Compound & Case & Theory & Remark & Nuclear quadrupole coupling constant C_Q of ²H [MHz] & Electric field gradient asymmetry parameter \\
\hline
a-InGaZnO$_{4}$ at a low density of 5.53 g/cm³ & H atom (of a hydroxyl; nearest O at 0.974 and 2.00 Å; its O has Zn at 1.96 Å (which has 5 O), Zn at 2.11 Å (5 O), In at 2.26 Å (5 O)) at interstitial H (charge +1; as a hydroxyl; nearest metals Zn at 2.3 Å, Zn at 2.4 Å, In at 2.5 Å, Ga at 2.7 Å and Ga at 3.4 Å) & r²SCAN & such values missed their lab check, which had only other elements; a learned potential made the glass & 0.272 & 0.03 \\
amorphous In-Ga-Zn oxide (In:Ga:Zn = 2:1:1) & H atom (neighbours In at 1.79 Å (which has 5 O), Zn at 1.95 Å (4 O); nearest O at 2.47 and 2.50 Å) at interstitial H (charge -1; as H on metal; nearest metals In at 1.8 Å, Zn at 2.0 Å, In at 2.8 Å, In at 2.9 Å and Ga at 2.9 Å) & HSE06 on r²SCAN geometries & such values missed their lab check, which had only other elements; a learned potential made the glass; usually not the lowest form at this charge & 0.066 & 0.12 \\
Ga$_{2}$O$_{3}$ (amorphous) & H atom (neighbours Ga at 1.56 Å (which has 3 O), Ga at 1.65 Å (4 O); nearest O at 2.21 and 2.24 Å; H at 2.15 Å) at an O vacancy holding two H (charge 0; as two H on metals; the missing O was bonded to 3 Ga; nearest metals Ga at 1.7 Å, Ga at 1.9 Å, Ga at 2.1 Å, Ga at 2.9 Å and Ga at 3.2 Å) & r²SCAN & such values missed their lab check, which had only other elements; a learned potential made the glass & 0.106 & 0.33 \\
amorphous In-Ga-Zn oxide (In:Ga:Zn = 4:2:3) & H atom (of a hydroxyl; nearest O at 0.970 and 1.98 Å; its O has Zn at 1.96 Å (which has 3 O), In at 2.08 Å (6 O)) at an O vacancy holding two H (charge +2; as one H on metal and a hydroxyl; the missing O was bonded to 3 In and 1 Zn; nearest metals In at 2.0 Å, Zn at 2.1 Å, In at 2.3 Å, In at 2.7 Å and Ga at 3.1 Å) & LAK on r²SCAN geometries & such values missed their lab check, which had only other elements; a learned potential made the glass & 0.279 & 0.08 \\
amorphous multicomponent oxide with In, Ga and Zn cations in a mole ratio of 10:1:1 & H atom (neighbours In at 1.83 Å (which has 4 O), In at 1.94 Å (4 O); nearest O at 2.66 and 2.75 Å) at an O vacancy holding one H (charge +1; as H on metal; the missing O was bonded to 3 In; nearest metals In at 2.0 Å, In at 2.3 Å, In at 2.4 Å, In at 3.1 Å and In at 3.6 Å) & LAK on r²SCAN geometries & such values missed their lab check, which had only other elements; a learned potential made the glass & 0.066 & 0.30 \\
amorphous multicomponent oxide with In, Ga and Zn cations in a mole ratio of 1:1:4 & H atom (neighbours Zn at 1.62 Å (which has 3 O), Zn at 1.80 Å (3 O), Zn at 2.23 Å (4 O); nearest O at 2.46 and 2.82 Å) at an O vacancy holding one H (charge -1; as H on metal; the missing O was bonded to 1 In and 3 Zn; nearest metals Zn at 1.6 Å, Zn at 1.8 Å, In at 2.0 Å, Zn at 2.1 Å and Zn at 3.5 Å) & HSE06 on r²SCAN geometries & such values missed their lab check, which had only other elements; a learned potential made the glass; it may ionize in a larger cell; metals trap two of the electrons, and in HSE06 such forms are almost never as stable as charge +1 & 0.055 & 0.66 \\
amorphous multicomponent oxide with In, Ga and Zn cations in a mole ratio of 1:3:2 & H atom (neighbours Ga at 1.68 Å (which has 3 O), Ga at 1.74 Å (3 O); nearest O at 2.75 and 2.79 Å) at an O vacancy holding two H (charge +2; as one H on metal and a hydroxyl; the missing O was bonded to 2 Ga and 1 Zn; nearest metals Ga at 1.9 Å, Ga at 2.0 Å, Zn at 2.9 Å, Ga at 3.3 Å and Ga at 3.3 Å) & HSE06 on r²SCAN geometries & such values missed their lab check, which had only other elements; a learned potential made the glass & 0.061 & 0.61 \\
amorphous multicomponent oxide with In, Ga and Zn cations in a mole ratio of 1:1:2 & H atom (of a hydroxyl; nearest O at 0.972 and 2.28 Å; its O has Zn at 2.05 Å (which has 5 O), In at 2.24 Å (6 O), Zn at 2.24 Å (4 O)) at interstitial H (charge -1; as a hydroxyl; nearest metals Zn at 2.5 Å, In at 2.6 Å, Zn at 2.6 Å, Zn at 2.9 Å and Zn at 3.0 Å) & HSE06 on r²SCAN geometries & such values missed their lab check, which had only other elements; a learned potential made the glass; it may ionize in a larger cell; metals trap two of the electrons, and in HSE06 such forms are almost never as stable as charge +1; includes a lasting rearrangement of the glass & 0.289 & 0.01 \\
amorphous multicomponent oxide with In, Ga and Zn cations in a mole ratio of 2:1:2 & H atom (neighbours In at 1.92 Å (which has 5 O), Zn at 2.04 Å (3 O), In at 2.13 Å (5 O); nearest O at 2.33 and 2.60 Å) at an O vacancy holding one H (charge -1; as H on metal; the missing O was bonded to 2 In and 2 Zn; nearest metals Zn at 2.0 Å, In at 2.1 Å, In at 2.3 Å, Zn at 2.4 Å and Ga at 2.7 Å) & LAK on r²SCAN geometries & such values missed their lab check, which had only other elements; a learned potential made the glass; it may ionize in a larger cell; metals trap two of the electrons, and in HSE06 such forms are almost never as stable as charge +1 & -0.031 & 0.86 \\
amorphous multicomponent oxide with In, Ga and Zn cations in a mole ratio of 3:1:2 & H atom (of a hydroxyl; nearest O at 0.975 and 2.06 Å; its O has Ga at 1.94 Å (which has 5 O), In at 2.26 Å (7 O)) at interstitial H (charge -1; as a hydroxyl; nearest metals Ga at 2.4 Å, In at 2.6 Å, Zn at 2.7 Å, In at 2.7 Å and In at 2.9 Å) & HSE06 on r²SCAN geometries & such values missed their lab check, which had only other elements; a learned potential made the glass; metals trap two of the electrons, and in HSE06 such forms are almost never as stable as charge +1; includes a lasting rearrangement of the glass & 0.265 & 0.07 \\
amorphous gallium-zinc oxide (1:1 Ga:Zn) & H atom (of a hydroxyl; nearest O at 1.008 and 1.51 Å; its O has Ga at 1.90 Å (which has 3 O), Zn at 1.96 Å (4 O)) at interstitial H (charge -1; as a hydroxyl; nearest metals Ga at 2.2 Å, Ga at 2.4 Å, Zn at 2.4 Å, Zn at 2.6 Å and Zn at 2.7 Å) & r²SCAN & such values missed their lab check, which had only other elements; a learned potential made the glass; metals trap two of the electrons, and in HSE06 such forms are almost never as stable as charge +1; includes a lasting rearrangement of the glass & 0.176 & 0.07 \\
amorphous multicomponent oxide with In, Ga and Zn cations in a mole ratio of 5:1:3 & H atom (of a hydroxyl; nearest O at 1.000 and 1.63 Å; its O has In at 2.21 Å (which has 6 O), In at 2.25 Å (5 O), In at 2.37 Å (6 O)) at interstitial H (charge +1; as a hydroxyl; nearest metals Zn at 2.3 Å, In at 2.6 Å, In at 2.7 Å, In at 2.8 Å and In at 2.9 Å) & HSE06 on r²SCAN geometries & such values missed their lab check, which had only other elements; a learned potential made the glass & 0.193 & 0.05 \\